compound  symmetry  system  functional  calculated bandgap [eV]
Co2PtNi8  C2/m  (100) surface, 12.3 Å film  BEEF-vdW  0.0
AuIn8  I4/mmm  (100) surface, 9.8 Å film  DFT-r2SCAN  0.0
Ru3 Ti5  -  (110)-oriented film, about 9 Å thick, with Fe for the outermost Ru  DFT-r2SCAN  0.0
Ba2 H2 Se1  P-3m1, trigonal  -  BLYP  2.6
Fe1 Pd2 Zn1  -  (110)-oriented film, about 8 Å thick, with Ga for the outermost Zn  vdW-DF-cx  0.0
S1 Se1 Te1 Zn3  Cc, monoclinic  -  GLLB-SC  2.1
(010) B2 Co1 Mn1 surface  Pmc2_1, orthorhombic  11.9 Å film  DFT-HSE06  0.0
Mn3NiP4  Pm  -  DFT-PBEsol  0.0